First-principles data

Q: What does DFT-r2SCAN give for double perovskite La2NiTiO6?
A: The volumetric mass density is 6.59 g/cm3, the decomposition energy (negative if stable) is -30 meV/atom and the cohesive energy per atom is 6.63 eV/atom.

Q: What does r²SCAN+rVV10 give for the (401) surface plane of SrCaN in C2/m?
A: The surface energy σ is 0.56 J m⁻².

Task: estimate the DFT-r2SCAN result for the (01-12) surface of CaHf7C4N4 in R3m (remark: on the CaHf3C2N2 side of (01−12), C next to Hf, H to C).
Answer: dissociative chemisorption energy of CH4 with fragments on neighbouring sites at the r²SCAN level 0.05 eV

Q: What does r²SCAN+rVV10 give for Rh5Ge2Bi in Pbam?
A: The shear modulus μ is 56 GPa and the modulus of elasticity is 150 GPa.

Q: What does DFT-r2SCAN give for the (11-20) surface plane of Ta2Fe3Ge2 in R3m (non-spin-polarized)?
A: The surface energy σ is 2.56 J m⁻².

Q: What does DFT-r2SCAN give for FeB-type YNi in Pnma?
A: The volumetric mass density is 6.10 g/cm3, the decomposition energy (negative if stable) is -27 meV/atom, the cohesive energy per atom is 4.76 eV/atom and the DOS(EF) is 0.70 per eV per atom.

Task: estimate the r²SCAN+D3 result for Ti2PTeS in R3m.
Answer: shear modulus μ 35 GPa and modulus of elasticity 87 GPa

Task: estimate the DFT-r2SCAN result for CoIrN4I3 in Cmmm.
Answer: cell volume per atom 44.7 Å^3/atom

Q: What does DFT-r2SCAN give for MoTc2Si in P4_2/n?
A: The bulk modulus B0 is 270 GPa.

Task: estimate the DFT-HSE06 result for ordered LaAs0.25P0.75 in Pm-3m.
Answer: theoretical Eg (direct) 0.08 eV

Q: What does DFT-r2SCAN give for Ir2InGa in P4/mmm?
A: The cell volume per atom is 15.3 Å^3/atom.

Q: What does DFT-r2SCAN give for Nb2Mn2FeAl in Cmcm?
A: The bulk modulus B0 is 154 GPa.

Task: estimate the r²SCAN+rVV10 result for ordered Mg0.25Zn0.75O in R3m.
Answer: E_form -1.97 eV/atom

Q: What does r²SCAN+rVV10 give for KCuSnSe3 in C2/c?
A: The magnetic moment per atom is 0.00 μB per atom.

Task: estimate the DFT-r2SCAN result for Pd8CuAg5Hg2 in C2/m.
Answer: cell volume per atom 16.0 Å^3/atom

Q: What does r²SCAN+rVV10 give for LaAlS3 in Pna21?
A: The E_form is -1.93 eV/atom.